Simulation summary

TiO₂ (P4₂/mnm), rutile-type, tension parallel to [001] (other stress components fully relaxed) by RPBE (remark: past the first instability in r2SCAN) => true axial stress σt under 15% tensile strain 31.6 GPa, true axial stress σt under 17.5% tensile strain 34.2 GPa, true axial stress σt under 20% tensile strain 36.6 GPa, true axial stress σt under 22.5% tensile strain 38.4 GPa, true axial stress σt under 25% tensile strain 39.7 GPa, true axial stress σt under 27.5% tensile strain 40.8 GPa
N_O point defect close to the interface of amorphous HfO₂ on amorphous InGa₃Zn₂O₈, 0.6 Å from interface 1 on the amorphous InGa₃Zn₂O₈ side by DFT (r2SCAN) (remark: one site in one model; a metastable level in HSE06; the glass itself may hold the carrier; includes a wider rearrangement of the stack; the same calculation in HSE06 missed its lab check) => Et − Ev (+4/+3), a-InGa₃Zn₂O₈ 1.14 eV
Si (Fd-3m), interstitial Co at the perfect 60° dislocation, Burgers vector 1/2⟨110⟩, line along ⟨110⟩, glide plane (111), core structure: glide set, with a 5/7 ring and its core atoms paired along the line, one defect per 15.4 Å of line by DFT (r2SCAN) (remark: this method missed its lab check; the clean dislocation would itself be charged) => binding energy to the dislocation in charge state +1 (positive = attractive) 0.31 eV
Al₀.₆₇Sc₀.₃₃N:Ca,Ti (2.08 and 2.08 cat%, respectively), layered hexagonal structure with the layers fixed flat, stress-free, Al₃₀Sc₁₆TiCaN₄₈ SQS supercell, one configuration by r²SCAN+rVV10 => effective coordination number (ECN) of Ti 4.8, d_mean(Ti), bond length 2.000 Å, effective coordination number (ECN) of N 4.5, d_mean(N), bond length 2.021 Å
o-Hf₀.₅Zr₀.₅O₂(100) on a-SiO₂, Hf atom (bonded to 5 O at 1.98 to 2.34 Å and 1 H at 1.99 Å; bonded to the added H; 1.3 Å into the orthorhombic Hf0.5Zr0.5O2 from the interface) at an O vacancy with added 2 H (charge -2; 0.1 Å into the amorphous SiO2 from the interface) in a stack by hybrid DFT (HSE06) (remark: one small model of the interface; the alloy is an ordered stand-in) => q_IAO(Hf) in the ground state 1.36 e
amorphous In2O3, In atom (bonded to 6 O; 3.63 Å from the defect) at interstitial H (charge +1; as a hydroxyl; nearest metals In at 2.4 Å, In at 2.4 Å, In at 2.5 Å, In at 2.7 Å and In at 3.5 Å) by DFT (r2SCAN) (remark: such values missed their lab check, which had only other elements; a learned potential made the glass; the structure isn't a minimum in HSE06) => ¹¹⁵In nuclear quadrupole coupling constant (C_Q) 301 MHz, EFG asymmetry parameter η 0.65
polar orthorhombic (Pca21) Hf0.25Zr0.75O2 with Ba on 6.25% of the cation sites and compensating vacancies on 3.12% of the O sites, stress-free, one quasi-random Zr23Hf7Ba2O62 cell, uniform polarization reversal with oxygen crossing the cation planes, through Pbcm by r²SCAN+rVV10 (remark: not checked against measurements) => ferroelectric switching barrier 119.0 meV per formula unit, reaction energy of polarization switching, E_final − E_initial, without dopant rearrangement 0.5 meV per formula unit, ferroelectric polarization Ps along c, half of the total reversal 2P_s 59.5 μC cm⁻²
the reaction chd* → cyclo[CH2CHCHCHCHCH]* + H* on Ru(0001) precovered with 1.3 dmpd per nm², 1.59 nm² cell, chd: 1,3-cyclohexadiene, dmpd: 2,4-dimethylpentadienyl by harmonic transition-state theory on optB88-vdW//rev-vdW-DF2 (remark: the same calculation in rev-vdW-DF2 missed its lab check on clean surfaces' barriers; any barrier to entering the layer is left out; may be too fast, as any rise to the separated fragments isn't counted) => log10 of the reactive sticking probability at 300 °C, assuming no blocking by the layer 0.0
amorphous phase of Ti₄₅Si₃₀N₂₅, melt-and-quench method by DFT (PBEsol) (remark: a learned potential made the glass) => Fermi-level density of states 0.49 states/(eV atom)
Ge(110):Cl, neutral As atom on Ge's site, in-plane supercell area 1.36 nm² by r²SCAN+rVV10 (remark: includes the strain of a crowded layer; its electronic state is in doubt) => average As–host bond length for As in the third atomic layer 2.50 Å
amorphous In-Ga oxide (In:Ga = 2:1), Ga atom (with a share of the trapped electrons; neighbours O at 1.90, 1.92 and 1.92 Å; nearest metal Ga at 2.60 Å; 2.77 Å from the defect) at an O vacancy holding one H (charge -1; as H on metal; the missing O was bonded to 1 In and 2 Ga; nearest metals Ga at 1.8 Å, Ga at 2.0 Å, In at 2.4 Å, Ga at 2.8 Å and In at 3.1 Å) by LAK ΔSCF on r²SCAN geometries (remark: not checked against measurements; a learned potential made the glass; it may ionize in a larger cell; metals trap two of the electrons, and in HSE06 such forms are almost never as stable as charge +1; without the cell's charged background, about 0.2 eV higher per unit of positive charge) => Ga 2p BE shift vs. mean Ga BE of the defect-free film -0.53 eV
Co(CO)₃(NO)* → Co(CO)₃* + NO* step on a mixed Co/Si-terminated CoSi(100) slab carrying 12.8 co-adsorbed H per nm², slab cell with a surface area of 1.17 nm² by harmonic transition-state theory on r²SCAN+rVV10//rev-vdW-DF2 (remark: the same calculation in rev-vdW-DF2 missed its lab check on clean surfaces' barriers; the layer rearranges into a higher form than its reference, and a lower one may exist; an adsorbed state may be short-lived; it may split as it lands; only an estimate, as no saddle converged; the slab's lower magnetic state isn't used; may be too fast, as any rise to the separated fragments isn't counted; further bonds break past the saddle) => log10 of the forward rate constant in s⁻¹ at 200 °C 3.3, log10 of the forward rate constant in s⁻¹ at 300 °C 5.1, log10 of the forward rate constant in s⁻¹ at 400 °C 6.3